First-principles data

formula  space group  system  functional  remark  result
Cd2 Hg1 S4 Zn1  P3m1  -  Stillinger-Weber (force field)  -  lowest q = 0 optical phonon frequency ν_opt (minus sign if imaginary) 51.13 cm-1
Sr2TiRuO6  I4/m  -  PBE  doubtful  D(EF) 0.228 states/eV per atom
MoWO6  Amm2  -1.6% biaxial strain in the (001) plane  PBEsol  -  cell parameter a 7.274 Å; lattice constant b 5.399 Å; c-axis length 5.610 Å; D_calc 5.665 g/cm³; mean nearest-neighbor separation 1.779 Å; minimum first-shell distance around Mo 1.731 Å
C1 N1 Th1  C2/m  -  PBEsol  -  volume per atom 16 Å3/atom
half-Heusler YPdBi  F-43m  -  PBEsol  without LO-TO splitting  maximum zone-center phonon frequency (no LO-TO splitting) 163 cm-1
Al1 C3 Si1 Zr5  R3m  -  SevenNet-l3i5 (machine-learned potential)  -  B0 144 GPa
C1 N1 Nb2  Pm  -3% (100) biaxial strain  PBEsol  -  volume per atom 10 Å3/atom
C1 Li6 S1  P-6m2  -  r²SCAN  -  volume per atom 12 Å3/atom
As1 Ga2 P1  P-4m2  (100) biaxial strain, ε∥ = +1%, ε⊥ = 0  PW91  -  average electron effective mass 0.04 mₑ
Bi1 Li1 O2  P4mm  -  PBE+D3(BJ)  -  formation energy per atom -1.5 eV/atom
Al3 Cu1 Pt1  I4mm  -  r²SCAN  -  DOS near EF (about ±0.2 eV) 0.278 states/eV per atom
Gd3Fe2AlGe2  Cmcm  -  PBE+U  -  cell parameter a 4.256 Å; lattice constant b 10.79 Å; c-axis length 14.37 Å